First-principles data

* MgSn2ZnTe4 [C2/m, no. 12]: HSE formation energy -0.4 eV atom⁻¹
* Fe3Ni4Ge [P4/mmm], at 8 GPa: PBEsol+SOC N(E) within ~0.2 eV of EF 0.803 states/eV per atom, maximum site-projected spin moment 2.613 μB, max. abs. orbital moment on a single atom 0.062 μB
* MgPbSe2 [P-3m1, no. 164]: CAM-B3LYP atomic volume 25 Å³/atom
* RhIr4Al5 [P4/mmm, no. 123]: PET-OMat-S (machine-learned potential) bulk modulus K 220 GPa